DFT results

crystal, symmetry, method, result
hexagonal LaPdSi, "P-6m2, #187", DFT-HSE06, elastic modulus C13 70.72 GPa; elastic modulus C33 108.7 GPa; elastic modulus C44 22.16 GPa; νH 0.379; longitudinal sound velocity vl (polycrystalline) 4.366 km/s; transverse sound velocity vt of the polycrystalline aggregate 1.925 km/s
ZnSiO3, R-3c, DFT-PBEsol, elastic modulus C13 71.76 GPa; elastic modulus C33 146.6 GPa; elastic modulus C44 28.20 GPa; νH 0.351; longitudinal sound velocity vl (polycrystalline) 6.393 km/s; transverse sound velocity vt of the polycrystalline aggregate 3.061 km/s
LiGaSe2, I-42d, DFT-HSE06, elastic modulus C13 33.86 GPa; elastic modulus C33 56.99 GPa; elastic modulus C44 29.75 GPa; νH 0.285; longitudinal sound velocity vl (polycrystalline) 3.974 km/s; transverse sound velocity vt of the polycrystalline aggregate 2.180 km/s
tetragonal LaScS2, "P4/mmm, #123", DFT-PBEsol, "elastic modulus C13 25.16 GPa; elastic modulus C33 231.3 GPa; elastic modulus C44 19.32 GPa; Drude plasma energy ħω_p averaged over directions 5.640 eV; ħω_p,ab 5.627 eV; unscreened plasma frequency along c 5.665 eV"
tetragonal B5N4As, "I-4, #82", GFN1-xTB (tight binding), elastic modulus C13 170.3 GPa; elastic modulus C33 552.5 GPa; elastic modulus C44 298.2 GPa; νH 0.173; empirically estimated Vickers hardness 37.41 GPa; longitudinal sound velocity vl (polycrystalline) 12.16 km/s
rhombohedral Sc2BiSe, "R-3m, #166", DFT-PBEsol, elastic modulus C13 59.10 GPa; elastic modulus C33 119.5 GPa; elastic modulus C44 60.89 GPa; νH 0.266; longitudinal sound velocity vl (polycrystalline) 4.375 km/s; transverse sound velocity vt of the polycrystalline aggregate 2.471 km/s
trigonal LiScTe2, "P-3m1, #164", GAM, elastic modulus C13 11.91 GPa; elastic modulus C33 51.91 GPa; elastic modulus C44 16.79 GPa; νH 0.219; longitudinal sound velocity vl (polycrystalline) 3.489 km/s; transverse sound velocity vt of the polycrystalline aggregate 2.093 km/s
tetragonal TaZrWMo, "P4mm, #99", DFT-PBEsol, "elastic modulus C13 149.1 GPa; elastic modulus C33 287.4 GPa; elastic modulus C44 40.54 GPa; Drude plasma energy ħω_p averaged over directions 7.490 eV; ħω_p,ab 7.566 eV; unscreened plasma frequency along c 7.337 eV"
tetragonal ZrRu2Zn, "P4/mmm, #123", DFT-HSE06, elastic modulus C13 141.7 GPa; elastic modulus C33 312.5 GPa; elastic modulus C44 95.31 GPa; νH 0.308; longitudinal sound velocity vl (polycrystalline) 5.618 km/s; transverse sound velocity vt of the polycrystalline aggregate 2.960 km/s
tetragonal Y2PdAg, "P4/mmm, #123", DFT-PBEsol, "elastic modulus C13 70.52 GPa; elastic modulus C33 113.0 GPa; elastic modulus C44 32.56 GPa; Drude plasma energy ħω_p averaged over directions 5.594 eV; ħω_p,ab 5.655 eV; unscreened plasma frequency along c 5.469 eV"
YPtAs, P-6m2, DFT-PBEsol, "elastic modulus C13 68.69 GPa; elastic modulus C33 129.5 GPa; elastic modulus C44 49.48 GPa; Drude plasma energy ħω_p averaged over directions 4.184 eV; ħω_p,ab 3.826 eV; unscreened plasma frequency along c 4.823 eV"
rhombohedral Cd3Al2Te6, "R3, #146", DFT-PBEsol, elastic modulus C13 18.96 GPa; elastic modulus C33 66.21 GPa; elastic modulus C44 12.85 GPa; νH 0.299; longitudinal sound velocity vl (polycrystalline) 2.944 km/s; transverse sound velocity vt of the polycrystalline aggregate 1.575 km/s